A15 Nb3Si in Pm-3n, No. 223, Mo dopant on a Si site, on 1 of 8 sublattice sites
functional: HSE06
N(E) within ~0.4 eV of EF: 0.741 states/eV per atom

CrSeBr in Pmmn, No. 59, sheet, 1L nanosheet
functional: LDA
magnetization M: 1.00 μB/atom

ScGeO in P4/nmm, No. 129, Cl dopant on an O site, on 1 of 8 sublattice sites
functional: PBEsol
substitution energy: 4.50 eV

Fr3FeF6 in Fm-3m, Mn substituting for Fe, 1 in 4
functional: HSE06
total magnetic moment per cell: 19 Bohr magnetons
largest local spin magnetic moment μ_spin: 4.354 Bohr magnetons